Calculated properties

When the formation of CH3B(CH3)SiF2CH3 from B(CH3)3 and SiF2 via gas-phase insertion is calculated with ωB97X-D3(BJ), the B-C distance (broken bond, in the product) is 3.29 Å, the B-C Mayer bond order (broken bond, in the product) is 0.00, the B-Si distance (new bond in the product) is 2.02 Å, the B-Si Mayer bond order (new bond in the product) is 0.93, the Si-C distance (new bond in the product) is 1.85 Å and the Si-C Mayer bond order (new bond in the product) is 1.13.

We ran transition-state theory on r2SCAN+rVV10 with PBEsol's prefactor on a single Ni adatom at a B step (with a triangular microfacet) of Zr(0001) (remark: this method missed its lab check on barriers; the adatom is metastable, as it's lower once it enters or rearranges the surface; the slab's magnetism may be an artefact; only a scale, as the barrier is under 3 kT) and found that its rate per path of hopping along the step's foot (250 °C) is 1.3e+11 s⁻¹ and its rate per path of hopping along the step's foot (400 °C) is 2.4e+11 s⁻¹.

When an In atom (bonded to 5 O at 2.07 to 2.23 Å) in amorphous ternary oxide containing indium and zinc in a mole ratio of 2 to 1 (defect-free, quenched sample 7) is calculated with HSE06 on r2SCAN geometries (remark: such values missed their lab check, which had only other elements; a learned potential made the glass; the sign means little, as η is near 1), the quadrupole coupling C_Q of ¹¹⁵In is 241 MHz.

We ran HSE on interstitial H in the HfO2/Ge(001) interface region (3.9 Å into the Ge from interface 1, the upper (001) face of Ge against HfO2, bonded to 1 Ge at charge +1, bonded to 1 Ge at charge -1) (remark: one site in one model; this method missed its lab check) and found that its isotropic Ge-73 hyperfine coupling of the atom with the most spin (charge state 0) is -80.6 MHz.

We ran rev-vdW-DF2//r2SCAN+rVV10 on the etch reaction CuCl2(s) + 2 CF3COOH(g) → Cu(CF3COO)2(g) + 2 HCl(g) of bulk CuCl2 crystal (C2/m) (remark: only r2SCAN+rVV10 has a lab check's verdict) and found that its overall reaction energy per atom removed is 2.00 eV.

When zirconium(IV) carbide (Fm-3m, No. 225) (in tension along [110], other stresses relaxed) is calculated with r²SCAN (remark: past the first instability in r2SCAN), the transverse strain (along [001], at 30% tensile strain) is -5.3 %, the transverse strain (along [001], at 32.5% tensile strain) is -5.5 %, the transverse strain (along [001], at 35% tensile strain) is -5.8 % and the transverse strain (along [001], at 37.5% tensile strain) is -5.9 %.

When a surface O atom (bonded to 2 Hf, and to Si of the adsorbate; 0.5 Å below the adsorbate-free surface's top heavy atom) beside intact adsorbed Si(OEt)4 on HfO2(001) (monoclinic, clean surface) (coverage 0.95 per nm²) is calculated with r2SCAN+rVV10 (remark: the surface is metastable, as it has a lower form; partly dissociated, with a bond stretched by over 18%; at best metastable, as a reacted form is lower), the shortest bond length O-Hf is 2.24 Å, the longest bond length O-Hf is 2.25 Å and the bond length O-Si (to the adsorbate) is 1.65 Å.

We ran r²SCAN on polar orthorhombic (Pca21) ZrO2 with Ca on 6.25% of the cation sites and compensating vacancies on 3.12% of the O sites ((001) film at 0% biaxial strain, one quasi-random Zr30Ca2O62 cell) (remark: not checked against measurements; the polar phase is strongly distorted) and found that its mean static permittivity (at fixed strain) is 31.0, its static permittivity normal to the film (at fixed strain) is 39.1, its mean optical permittivity is 4.90, its static permittivity along the long axis a (at fixed strain) is 23.5, its static permittivity along b (at fixed strain) is 30.4 and its static permittivity along the polar axis c (at fixed strain) is 39.1.

We ran r2SCAN+rVV10 on a C atom (bonded to H, 2 C and Co; one of 5 alike) of intact adsorbed CoCp(CO)2 on bare Ge(100), with buckled dimers (p(2×2)) (coverage 0.78 per nm²) and found that its bond length C-H is 1.08 Å, its shortest bond length C-C is 1.42 Å, its longest bond length C-C is 1.44 Å, its bond length C-Co is 2.06 Å and its height above the adsorbate-free surface's top heavy atom is 1.8 Å.

We ran r2SCAN on r2SCAN+rVV10 geometries on the reaction Hf-O + CH3OH → Hf-OCH3 + H-O of one molecule with one Hf-O bond in glassy HfSiO4 (at one 2 Å bond picked for a low transition state, with the attacked Hf bonded to 6 O, and the leaving O to 1 Si and 1 Hf at an angle of 164° to the bond) (remark: the same calculation in r2SCAN+rVV10 missed its lab check on reaction energies; a learned potential made the glass; other bonds change too; the search is unsure in glasses with a metal) and found that its reaction energy (from the free gas and the empty glass, negative if favourable) is -0.62 eV.

When an O atom (bonded to 1 In and 2 Ga; 3.96 Å from the defect) at interstitial H (charge +1; as a hydroxyl; nearest metals Zn at 2.3 Å, In at 2.4 Å, In at 2.6 Å, In at 2.7 Å and In at 3.5 Å) in amorphous In-Ga-Zn oxide (In:Ga:Zn = 3:2:1) is calculated with HSE06 on r2SCAN geometries (remark: such values missed their lab check; a learned potential made the glass), the quadrupole coupling C_Q of ¹⁷O is 5.50 MHz.

We ran HSE06-D3(BJ)//r2SCAN+rVV10 on the reaction Fe* + 3 F* + 2 HCl(g) → Fe vacancy + FeFCl2(g) + 2 HF(g) at a top Fe atom (originally bonded to 5 F) on fivefold site of FeF3(01-12) (1.33 nm² cell) (remark: r2SCAN+rVV10 missed its lab check on which materials etch) and found that its overall reaction energy per atom removed is 3.69 eV.

We ran PBEsol (partly with r2SCAN force constants) + T-matrix and Boltzmann transport on an arsenic interstitial (As_{i}) in wurtzite beryllium monoxide (charge +3, no free-carrier scattering, 1e20 defects/cm³, averaged over directions) (remark: the same calculation in r2SCAN missed its lab check on dopants that give free carriers; the defect's scattering is probably a little low) and found that its lattice thermal conductivity at 300 K (free paths limited by boundaries to 20 nm) is 32.4 W/(m K), its lattice thermal conductivity at 300 K (free paths limited by boundaries to 100 nm) is 54.2 W/(m K) and its lattice thermal conductivity at 300 K (free paths limited by boundaries to 1000 nm) is 73.5 W/(m K).

When the reaction ZrCpCl3* + Al* → ZrCpCl2* + AlCl* on Al-terminated D023-ZrAl3(110) is calculated with harmonic transition-state theory on rev-vdW-DF2 (remark: this method missed its lab check on barriers), the log10 of the forward rate constant in s⁻¹ (200 °C, per site at unit coverages) is 6.6, the log10 of the forward rate constant in s⁻¹ (300 °C, per site at unit coverages) is 7.7, the log10 of the forward rate constant in s⁻¹ (400 °C, per site at unit coverages) is 8.5 and the log10 of the backward rate constant in s⁻¹ (300 °C, per site at unit coverages) is 5.7.

We ran rev-vdW-DF2 on an isolated Ti adatom on clean β-Mo2N(001) and found that its distance to the nearest Mo atom (at the easiest hop's saddle) is 2.31 Å, its height above the clean surface's outermost atom (at the easiest hop's saddle) is 1.43 Å, its Bader charge (at the easiest hop's saddle) is 0.73 e and its magnitude of its Hirshfeld spin moment (at the easiest hop's saddle) is 0.00 μB.

We ran HSE06//r2SCAN+rVV10 on the (111) surface of cubic bixbyite Y2O3, initially clean, after substitution of 2 Br for each of 0.5 O atoms per nm² (1.94 nm² cell) and found that its shift of the vacuum level from the unmodified surface (against the potential deep in the slab) is 0.40 eV.